Calculated properties

DFT (PBEsol) run on Mo₂WO₆ (001) (#136), film thickness 8.1 Å finished: surface energy per unit area = 1.43 J/m^2
r2SCAN+SOC run on VTaN (112̄0) (#156), film thickness 7.5 Å (remark: doubtful: it includes the strain energy of another functional's geometry) finished: surface energy per unit area = 2.97 J/m^2
SevenNet-l3i5 (machine-learned potential) run on Al₂SiSe (110) (#122), film thickness 6.0 Å finished: surface energy per unit area = 0.56 J/m^2
hybrid DFT (HSE06) run on Zn₄Cu₄Hf (100) (#139), film thickness 16.8 Å (remark: doubtful: it includes the strain energy of another functional's geometry) finished: surface energy per unit area = 1.44 J/m^2
vdW-DF3-opt2 run on WTi3Mo2C6 (C2/m), (100) surface, 4.6 Å film (remark: doubtful: it includes the strain energy of another functional's geometry) finished: surface energy per unit area = 3.44 J/m^2
DFT (PBEsol) run on Ag3AsSe4 (Pmn21), (100) surface, 15.9 Å film finished: surface energy per unit area = 0.24 J/m^2
DFT (r2SCAN) run on Zr2PtSi2 (Immm), (100) surface, 7.6 Å film finished: surface energy per unit area = 2.31 J/m^2
r2SCAN+SOC run on PtRu₆Ta₅ (001) (#71), film thickness 6.3 Å (remark: doubtful: it includes the strain energy of another functional's geometry) finished: surface energy per unit area = 2.96 J/m^2
SG4 run on Sc₆SeS₅ (010) (#12), film thickness 11.0 Å (remark: doubtful: it includes the strain energy of another functional's geometry) finished: surface energy per unit area = 1.17 J/m^2
PET-MAD-S 1.6 (machine-learned potential) run on Hf2GaN (R3m), (11-20) surface, 9.5 Å film finished: surface energy per unit area = 2.03 J/m^2
HSE12 run on Ca3Al2Si2 (Immm), (100) surface, 10.2 Å film (remark: doubtful: it includes the strain energy of another functional's geometry) finished: surface energy per unit area = 1.25 J/m^2
rev-vdW-DF2 run on ordered Cd₀.₈Hg₀.₂Te (100) (#119), film thickness 6.9 Å (remark: doubtful: it includes the strain energy of another functional's geometry) finished: surface energy per unit area = 0.32 J/m^2
DFT (r2SCAN) run on Ni₃TlO₆ (100) (#12), film thickness 9.4 Å finished: surface energy per unit area = 0.76 J/m^2
DFT (r2SCAN) run on V₄SiSb₂ (101) (#140), film thickness 6.3 Å finished: surface energy per unit area = 1.66 J/m^2
DFT (PBEsol) run on Au₆BaGe (101̄0) (#166), film thickness 9.8 Å finished: surface energy per unit area = 0.64 J/m^2
rSCAN run on pyrite-type SiN₂ (001), film thickness 11.1 Å finished: surface energy per unit area = 2.52 J/m^2